Calculated properties

formula & symmetry & system & functional & remark & work function Φ [eV] & experimental value \\
\hline
Pt3Se2Te4 & Cm & (010) surface, 7.9 Å thick layer & DFT (PBE) & - & 4.80 & - \\
ordered YSc1.5Al0.5N3 & C2/m & (010) surface, 4.9 Å thick layer & rVV10 & - & 3.21 & - \\
AuNiPdSn & P3m1 & (11-20) surface, 4.0 Å film & DFT (PBEsol) & - & 4.68 & - \\
PtGe4 & P4/nbm & (101) surface, 7.6 Å thick layer & rev-vdW-DF2 & - & 4.49 & - \\
TiCrTe4 & C2/m & two-dimensional structure, 1-layer & DFT (LDA) & - & 5.18 & - \\
In2SbI & - & Se substituting for I in a sheet, 25% Se & revTPSS & doubtful & 4.70 & - \\
GeSiC & C2/m & (010) surface, 5.1 Å thick layer & DFT (PBE) & - & 4.49 & - \\
YGa2 & P6/mmm & (11-20) surface, 8.5 Å thick layer & DFT (PBEsol) & - & 4.35 & - \\
LaTe2 & Pma2 & (100) surface, 6.8 Å thick layer & DFT (PBEsol) & - & 4.10 & - \\
YCuAs2 & P4/nmm & (100) surface, 5.8 Å thick layer & DFT (PBEsol) & - & 4.41 & - \\
Au3Cu & - & slab model of the (111) surface, thickness of about 9 Å, with substitution of the outermost Au by Hg & optB86b-vdW & - & 4.59 & - \\
ScSbSeTe2 & R3m & sheet, 3 layers & vdW-DF-C09 & doubtful & 3.30 & - \\
MnP-type NiSi & Pnma & (001) surface, 11.2 Å thick layer & DFT (PBEsol) & - & 4.53 & NiSi (Pnma): work function = 4.82 eV \\
CuSnO2 & I4mm & (100) surface, 3.8 Å thick layer & DFT (PBEsol) & - & 4.78 & - \\
Pd2PtCo3O6 & C2/m & (100) surface, 9.8 Å thick layer & DFT (r2SCAN) & - & 4.94 & - \\
NbTe4 & P4/mcc & (110) surface, 18.4 Å thick layer & DFT (PBEsol) & - & 4.09 & - \\
Fe2O3 & R-3c & (0001) surface, 4.4 Å film & DFT (PBEsol) & doubtful & 4.04 & Fe2O3 (α, R-3c): work function = 5.4 eV (single crystal, (0001) face, polished and annealed) \\
PtCrSb2 & - & slab model of the (10-10) surface, thickness of about 7 Å, with substitution of the outermost Sb by P & DFT (PBEsol) & - & 4.95 & - \\
NaAlSi & P4/nmm & (100) surface, 16.4 Å thick layer & RPBE & - & 3.30 & - \\
FeB4 & - & (010) film, about 8 Å thick & DFT (PBEsol) & doubtful & 5.84 & - \\
HfWN2 & P-3m1 & (10-10) surface, 7.6 Å thick layer & DFT (PBE) & - & 3.40 & - \\
RuNi2Si6 & Immm & (001) surface, 17.4 Å thick layer & DFT (r2SCAN) & - & 5.13 & - \\
ordered Ta0.5Nb0.5C & R-3m & (10-10) surface, 5.4 Å thick layer & DFT (PBEsol) & - & 4.20 & - \\
CaAg & Cmcm & (001) surface, 18.3 Å thick layer & DFT (PBEsol) & - & 3.13 & - \\